Computed values

At the hybrid DFT (HSE06) level, MoIr2Si2 in No. 164 shows a V/N of 15 Å3/atom.

According to PET-OMat-S (machine-learned potential), RuPt in No. 166 has a V/N of 15 Å3/atom.